First-principles data

Zr2MnZn in P4/mmm | r2SCAN | computed band gap: 0.00 eV